Simulation summary

Ir2NbVO8 (Pmmm) by GGA-PBEsol -> density of electronic states g(E) within roughly 0.4 eV on either side of the Fermi level 0.440 states/eV per atom, spin polarization near the Fermi level 26.41 %, largest single-site spin moment (m_max) 0.812 Bohr magnetons
As3BiLa4Mg4O2 (No. 38), using the Mg4La4BiSb3O2 cell parameters by optPBE-vdW -> density of electronic states g(E) within roughly 0.4 eV on either side of the Fermi level 0.524 states/eV per atom